First-principles data

When CsBaBr3 (Pnma) (keeping the CsPbBr3 lattice) is calculated with DFT-r2SCAN, the me* is 0.80 mₑ. When Pd3Co3Sn2 (R-3m) is calculated with DFT-PBEsol (remark: doubtful: it includes the strain energy of another functional's geometry), the enthalpy of formation is -0.07 eV atom⁻¹. When Pb2HfZrO6 (P4/mmm) is calculated with DFT-HSE06, the calculated smallest valence-to-conduction band gap at the same k-point is 3.485 eV. We ran PET-OMat-S (machine-learned potential) on NbFeSb (F-43m) (+4.5% shear strain between [001] and [110]) and found that its strain energy is 7.387 meV atom⁻¹ and its shearing stress (τ) is 2.967 GPa. When a nanosheet of TiMo3S6Se2 (biaxial in-plane strain ε = +1%) is calculated with DFT-PBEsol (remark: doubtful), the conduction band minimum below the vacuum level is 5.84 eV. When epsilon-CoSi (-4.5% axial strain along [110] at fixed cross-section) is calculated with GFN1-xTB (tight binding), the strain energy is 24.56 meV atom⁻¹ and the uniaxial normal stress (compression negative) is -16.34 GPa. When CuCoNi (I4mm) is calculated with EAM (force field), the K0 is 157 GPa. When ScYGaN3 (C2/c) is calculated with DFT-PBE, the average distance from the Y site to its 6 nearest neighbors is 2.359 Å. We ran DFT-PBEsol on Fe3Pt2Ni3 (P4mm) (-1.5% [110] uniaxial strain) and found that its unit-cell edge length a is 3.593 Å, its lattice constant c is 7.422 Å, its ρ_calc is 12.72 g/cc, its average nearest-neighbor distance ⟨dNN⟩ is 2.518 Å, its shortest Fe–X distance (X in the first shell) is 2.511 Å and its largest Fe–ligand distance in the first coordination shell is 2.681 Å. When Hf9Fe8Ni3 (I4/m) is calculated with DFT-PBE, the enthalpy of formation is -0.27 eV atom⁻¹. We ran PET-OMAD-S (machine-learned potential) on Hg3Zn2Se2Te3 (R3m) and found that its minimum optical phonon frequency ω_min at the Γ point (imaginary modes negative) is 15.19 cm⁻¹. When NbVC (P3m1) is calculated with DFT-PBEsol, the near-Fermi-level density of states (DOS, window half-width ≈ 0.2 eV) is 0.577 states/eV per atom and the Fermi velocity averaged over the Fermi surface is 2.377 10⁵ m/s.